Simulation summary

| Formula | Case | Method | net unpaired spin on all boron atoms combined [electrons] | net unpaired spin on all carbon atoms combined [electrons] | net unpaired spin on all silicon atoms combined [electrons] |
|---|---|---|---|---|---|
| 4H-carborundum | B–vacancy defect pair (BC–VC), 4H polytype, charge 0, spin 1/2, on the quasi-cubic site of C and the quasi-cubic site of C, about C1 symmetry | PBEsol on HSE06 geometries | 0.01 | 0.32 | 0.67 |